DFT results

Task: estimate the ωB97M-V/SMD//B3LYP-D4 result for the first transition state in the aqueous cleavage of the Al-N bond of Al(OH)2(H2O)-NH2 (a cluster model of AlN) by HF (3 further explicit waters, etchant at 1 mol/L, a path on which the metal first binds the new group; at this point: Al-F forms and H transfer).
Answer: Wiberg index of the scissile Al–N bond to the leaving group 0.37, IAO atomic charge at the Al centre 1.52 e, charge of the departing N atom in the intrinsic atomic orbital basis -0.82 e and Wiberg index for the partially formed Al-F bond 0.14